DFT results

We ran PBEsol on RuVNb4 (P4/mmm) and found that its volume is 16.1 A^3/atom.
We ran HSE06 on MnTi7Ge4 (C2/m) (-0.8% (001) biaxial strain) and found that its computed VBM–CBM gap is 0.00 eV.
We ran HLE16 on Mg2SiGeP3Bi (P1) and found that its orientationally averaged electronic relative permittivity ε_r,∞ is 9.171 and its directionally averaged long-wavelength refractive index is 3.028.
When ClF (P21/c) is calculated with r2SCAN+D3(BJ), the lowest optical phonon frequency at Γ (imaginary shown as negative) is 52.28 cm⁻¹.
We ran PBEsol on PtCuCaSi2 (I-4m2) and found that its computed VBM–CBM gap is 0.00 eV.
When AuRb2Cl (Fm-3m) (using the Cs2AuCl cell parameters) is calculated with HSEsol, the computed smallest direct gap is 3.878 eV.
We ran r2SCAN+rVV10 on ScInSeTe2 (R-3m) and found that its lowest optical phonon frequency at Γ (imaginary shown as negative) is -27.34 cm⁻¹.
When NaKI2Cl4 (P-1) is calculated with r2SCAN, the volume is 34.0 A^3/atom.
When MgTiF6 (Fm-3m) is calculated with SOGGA (remark: doubtful), the hole effective mass (harmonic mean over directions) is 3.065 m0.
We ran HSE06 on ordered Mo0.5W0.5O2 (P4/mmm) and found that its ω_max(Γ) of the simulation cell is 726.1 cm⁻¹ and its maximum local spin moment is 1.494 μ_B.
We ran HSE06 on Ta2CrRu (Fm-3m) and found that its N(E) within ~0.2 eV of E_F is 0.197 states/eV per atom and its Fermi-surface average of v_F is 4.732 10⁵ m/s.
We ran Tersoff (force field) on beta-cristobalite SiO2 (I-42d) (+3% (110) biaxial strain) and found that its strain energy per atom is 9.300 meV/atom and its half-trace of the in-plane stress tensor (compression negative) is 3.137 GPa.
When SnZrFeLiO6 (R3) is calculated with r2SCAN0 (remark: not the ground state; doubtful: it includes the strain energy of another functional's geometry), the energy relative to the composition-weighted average of LiFeSn2O6 and LiFeZr2O6 in their R3 forms is 19.16 meV/atom.
We ran PBEsol on Sc2SiGeO7 (Cm) (-1.5% (001) biaxial strain) and found that its computed VBM–CBM gap is 4.58 eV.
We ran PET-OMat-S (machine-learned potential) on CaCoMnGe2 (I-4m2) (+0.5% biaxial strain in the (001) plane) and found that its volume is 17.2 A^3/atom.
When BiZn2SbO6 (R-3) is calculated with r2SCAN+rVV10, the m_e* is 0.35 m0.
When CuInGeS4 (I-4) (on the lattice of CuInSiS4) is calculated with r2SCAN, the mean NN distance is 2.268 Å and the avg. NN distance at the Ge site (4 neighbors) is 2.224 Å.
We ran HSE06 on In2LuRbI6 (R3) and found that its stiffness matrix element C33 is 10.56 GPa, its stiffness matrix element C44 is 4.17 GPa, its Poisson's ratio (Hill) is 0.389, its aggregate compressional wave velocity V_P is 1.741 km/s, its transverse sound velocity v_t of the polycrystalline aggregate is 0.742 km/s and its Debye temperature from elastic constants is 68.28 K.
We ran PBEsol on Hg6S2TeSe3 (P1) and found that its bulk modulus K is 52 GPa.
We ran PET-OMat-S (machine-learned potential) on CsCl-type AlRh (-2% (111) biaxial strain) and found that its strain energy per atom is 12.77 meV/atom and its half-trace of the in-plane stress tensor (compression negative) is -7.779 GPa.
We ran PET-OMat-S+D3(BJ) (machine-learned potential) on chalcopyrite SnZnAs2 (uniaxially strained by -2.4% along [001]) and found that its strain energy per atom is 2.137 meV/atom and its longitudinal stress in uniaxial tension (+) or compression (−) is -1.112 GPa.
We ran LDA on HfScC2 (P63/mmc) and found that its volume is 12.1 A^3/atom.
We ran PBEsol on Ge7C (Cm) and found that its volume is 19.7 A^3/atom.
We ran vdW-DF2 on LiKSO4 (F-43m) and found that its bulk modulus K is 44 GPa.
When CaAuAgGeTe4 (I-4) is calculated with GAM, the volume is 37.1 A^3/atom.
We ran LDA on CaTl2I4 (C2/m) (at 1 GPa) and found that its volume is 35.1 A^3/atom.
We ran SCAN+rVV10 on Sc4AsSb2Bi (P2/m) and found that its volume is 24.1 A^3/atom.
When Zn2Hg2CdTe5 (R3m) is calculated with r2SCAN+D3(BJ), the m_e* is 0.05 m0.
We ran PET-MAD-S 1.6 (machine-learned potential) on Mg5Si (P-62m) and found that its stiffness matrix element C44 is 11.28 GPa, its Poisson's ratio (Hill) is 0.349, its aggregate compressional wave velocity V_P is 5.434 km/s, its transverse sound velocity v_t of the polycrystalline aggregate is 2.617 km/s and its Debye temperature from elastic constants is 319.7 K.
We ran PBEsol on InSrP (P3m1) and found that its bulk modulus K is 42 GPa.
We ran r2SCAN on In3AlAs4 (R3m) (+1.6% uniaxial strain along [11-20]) and found that its strain energy per atom is 1.787 meV/atom and its longitudinal stress in uniaxial tension (+) or compression (−) is 1.316 GPa.
When hexagonal diamond Si (P63/mmc) (+4.5% shear strain between [1-100] and [0001]) is calculated with HSE06, the mean NN distance is 2.341 Å, the min. Si–1NN distance is 2.339 Å and the maximum distance from Si to its first-shell neighbors is 2.369 Å.